{"formula": "thermal ALD of MoSi2 on Mo/Si-terminated tetragonal MoSi2(110) from Mo(C6H6)2, then Si2Cl6, then H2", "case": "doses: 10 Pa for 2 s then 100 Pa for 10 s then 100 Pa for 10 s, with 5 s purges", "xc": "a mean-field microkinetic model on optB88-vdW//rev-vdW-DF2 (worse than guessing on published processes)", "remark": "this model missed its lab check; the model has no sink for the precursor's carbon, so any that stays limits growth; some by-products' volatility is assumed; no growth of MoSi2, with solid SiC favoured; that may be false, as this functional puts deposition too far uphill", "net Mo growth per cycle (200 °C) [atoms/nm²]": 0.071, "net Si growth per cycle (200 °C) [atoms/nm²]": 0.14}